First-principles data

## Pt2TiO6 (space group P21212)
Boltzmann equation in r2SCAN+U results
coherence fraction κC/κL at 300 K (r2SCAN+U, BTE): 1.99 %
lattice thermal conductivity anisotropy κ_max/κ_min at 300 K (r2SCAN+U, BTE): 1.10
κ_lat along the lowest-conductivity axis (T = 300 K, BTE, r²SCAN+U): 17.59 W m-1 K-1
mean phonon Γ/ω at 300 K (r2SCAN+U BTE): 1.03 %
Tr(κph)/3 at 300 K from the phonon Boltzmann equation at the r2SCAN+U level: 18.78 W m-1 K-1

## orthorhombic SrV₂O₁₀P₂ (space group Fdd2)
Boltzmann equation in r2SCAN+U results
coherence fraction κC/κL at 300 K (r2SCAN+U, BTE): 10.98 %
mean phonon Γ/ω at 300 K (r2SCAN+U BTE): 1.54 %

## monoclinic copper germanate (space group P2₁/c)
Boltzmann equation in r2SCAN+U results
coherence fraction κC/κL at 300 K (r2SCAN+U, BTE): 4.00 %
mean phonon Γ/ω at 300 K (r2SCAN+U BTE): 1.20 %

## 6H delafossite silver cobalt oxide
Boltzmann equation in r2SCAN+U results
coherence fraction κC/κL at 300 K (r2SCAN+U, BTE): 2.56 %
mean phonon Γ/ω at 300 K (r2SCAN+U BTE): 0.38 %
r2SCAN+U direction-averaged lattice thermal conductivity κL at 300 K: 79.3 W m-1 K-1

## monoclinic lutetium nickelate
Boltzmann equation in r2SCAN+U results
coherence fraction κC/κL at 300 K (r2SCAN+U, BTE): 7.00 %
mean phonon Γ/ω at 300 K (r2SCAN+U BTE): 1.80 %

## monoclinic PtNiO₃ (space group P2₁/c)
Boltzmann equation in r2SCAN+U results
coherence fraction κC/κL at 300 K (r2SCAN+U, BTE): 1.03 %
mean phonon Γ/ω at 300 K (r2SCAN+U BTE): 0.74 %

## orthorhombic potassium cuprate(III) (space group Immm)
Boltzmann equation in r2SCAN+U results
coherence fraction κC/κL at 300 K (r2SCAN+U, BTE): 4.33 %
maximum-to-minimum directional phonon thermal conductivity ratio at 300 K from r²SCAN+U: 5.9
smallest eigenvalue of the κ_lat tensor (r2SCAN+U, T = 300 K): 2.10 W m-1 K-1
average frequency-normalised phonon broadening at 300 K at the r2SCAN+U level: 2.6 %
Tr(κph)/3 at 300 K from the phonon Boltzmann equation at the r2SCAN+U level: 5.93 W m-1 K-1

## orthorhombic NiCu₂O₃ (space group Pmmn)
Boltzmann equation in r2SCAN+U results
coherence fraction κC/κL at 300 K (r2SCAN+U, BTE): 1.78 %
average frequency-normalised phonon broadening at 300 K at the r2SCAN+U level: 1.5 %

## NaNi2O4 (space group Pmmn)
Boltzmann equation in r2SCAN+U results
coherence fraction κC/κL at 300 K (r2SCAN+U, BTE): 4.80 %
average frequency-normalised phonon broadening at 300 K at the r2SCAN+U level: 1.3 %

## rhombohedral CoBe₂CuO₄ (space group R3m)
Boltzmann equation in r2SCAN+U results
coherence fraction κC/κL at 300 K (r2SCAN+U, BTE): 0.14 %
lattice thermal conductivity anisotropy κ_max/κ_min at 300 K (r2SCAN+U, BTE): 2.30
κ_lat along the lowest-conductivity axis (T = 300 K, BTE, r²SCAN+U): 54.69 W m-1 K-1
mean phonon Γ/ω at 300 K (r2SCAN+U BTE): 1.22 %
r2SCAN+U direction-averaged lattice thermal conductivity κL at 300 K: 102.2 W m-1 K-1

## trigonal V₄Ta₂O₉ (space group P3c1)
Boltzmann equation in r2SCAN+U results
coherence fraction κC/κL at 300 K (r2SCAN+U, BTE): 2.60 %
mean phonon Γ/ω at 300 K (r2SCAN+U BTE): 1.25 %

## monoclinic LiNiCrP₂O₈ (space group Pc)
Boltzmann equation in r2SCAN+U results
coherence fraction κC/κL at 300 K (r2SCAN+U, BTE): 4.97 %
mean phonon Γ/ω at 300 K (r2SCAN+U BTE): 1.79 %